[hybrid DFT (HSE06)] Na2LiTaNb2O6 (space group Cmcm): computed band gap = 2.39 eV
[hybrid DFT (HSE06)] Li3YN2 (space group Ia-3): computed band gap = 3.01 eV
[HSE06+D3] S12TaTcW4 (space group Pmmn): computed band gap = 1.07 eV
[hybrid DFT (HSE06)] BiIn3PbS8Tl2 (space group C2/m): computed band gap = 0.40 eV
[G0W0 with spin-orbit coupling] B2O6SbSc (space group R-3): computed band gap = 5.08 eV
[hybrid DFT (HSE06)] MnReTa2 (space group Fm-3m): computed band gap = 0.00 eV
[hybrid DFT (HSE06)] CaTa2O6 (space group P-31m): computed band gap = 5.91 eV; vs measured: CaTa2O6 (phase not stated): band gap = 4.0 eV
[DD-RSH-CAM with spin-orbit coupling] Al4MgS8Zn (space group F-43m): computed band gap = 3.96 eV
[DFT-PBEsol] Sc4Si7 (space group P-6m2): computed band gap = 0.00 eV
[hybrid DFT (HSE06)] Zn5(NO3)2(OH)8·2H2O (space group C2/m): computed band gap = 4.81 eV
[DFT (r2SCAN)] Al5Cu4Ni (space group C2/m): computed band gap = 0.00 eV
[hybrid DFT (HSE06)] Cu3PSSe3 (space group Cm): computed band gap = 1.13 eV
[hybrid DFT (HSE06)] KNa2O4P (space group Pna21): computed band gap = 6.21 eV
[DFT-PBEsol] zeta-C3Ta4: computed band gap = 0.00 eV
[hybrid DFT (HSE06)] O4PtSn (space group P21212): computed band gap = 2.49 eV
[hybrid DFT (HSE06)] Rb2MoO4 (space group C2/m): computed band gap = 5.97 eV
[DFT (r2SCAN)] As6In5Y (space group Cm): computed band gap = 0.63 eV
[DFT (r2SCAN)] Sc3ZrC3O (space group Pm-3m): computed band gap = 0.00 eV
[hybrid DFT (HSE06)] 1:2 ordered perovskite barium magnesium niobate: computed band gap = 4.27 eV
[G0W0 with spin-orbit coupling] In2O6SnZn (space group R3): computed band gap = 3.32 eV
[r2SCAN+rVV10] BiCsSb (space group Fmmm): computed band gap = 0.74 eV
[DFT (r2SCAN)] Al2F12Sn3 (space group P-3m1): computed band gap = 4.40 eV
[DD-r2SCANH] Li2Mg12ScAlO16 (space group R-3m): computed band gap = 8.86 eV
[DD-RSH-CAM with spin-orbit coupling] ZnSi2S (space group R3m): computed band gap = 1.76 eV
[DD-r2SCANH] Al3BO6 (space group Pnma): computed band gap = 9.72 eV
[PBE0] pseudowollastonite (CaSiO3) (space group C2/c): computed band gap = 7.27 eV
[DFT (r2SCAN)] AlGe2P (space group Pmm2): computed band gap = 0.46 eV
[r2SCAN+rVV10] Pm3S4 (space group I-43d) (remark: 4f levels left out): computed band gap = 0.00 eV
[DFT-PBEsol] CMgTi2 (space group P63/mmc): computed band gap = 0.00 eV
[DFT (r2SCAN)] F26H16K14Mg13Zn (space group P-42m): computed band gap = 2.40 eV
[DFT (r2SCAN)] Cs5F10Nb3O10Ta2 (space group Cm): computed band gap = 3.42 eV
[hybrid DFT (HSE06)] calcite-type chromium borate: computed band gap = 4.51 eV